Simulation summary

Task: estimate the HSE06-D3//r2SCAN+rVV10 result for CF$_2$/fluorinated w-ZnO(10$\bar{1}$0) (11.9 F nm⁻²) (molecular adsorbate, areal density 0.75 nm⁻²) (remark: not checked against measurements; the surface is metastable, as it has a lower form; at best metastable, as a reacted form is lower in r2SCAN+rVV10; a bond of the surface opens).
Answer: adsorbate binding energy E$_b$ (more negative = stronger binding) -1.73 eV

Q: What does r2SCAN+rVV10//rev-vdW-DF2 give for HCl adsorbed on Al-terminated Al3Ta(110) (remark: the same calculation in rev-vdW-DF2 missed its lab check)?
A: The adsorption energy ΔE$_{ads}$ (exothermic negative) is -0.27 eV.